crystal & space group & method & EFG Vzz (Sb) [×10²¹ V/m²] & asymmetry parameter of the electric field gradient at Sb & magnitude of e²qQ/h at the Sb site [MHz] & Sb NQR frequency ν_NQR (highest line) [MHz] & EFG Vzz (As) [×10²¹ V/m²] & asymmetry parameter of the electric field gradient at As \\
\hline
Sr3SbAs & P21/c & r²SCAN+rVV10 & -3.40 & 0.70 & 44.7 & 12.4 & 5.26 & 0.76 \\